DFT results

Q: What does r²SCAN+rVV10 give for the band of the bend of GeH bonded to three Si (2 modes per cell) at the reacting site after the step AsH3(g) → AsH2* + H* (at neighbouring atoms of two dimers in one row (bare Ge and bare Ge)) on clean Si(001)-2×1 (2.4 nm² cell) (remark: the product may have lower forms)?
A: The harmonic wavenumber of the lowest mode in the band is 541 cm⁻¹ and the ω$_{harm}$ (highest mode of the band) is 563 cm⁻¹.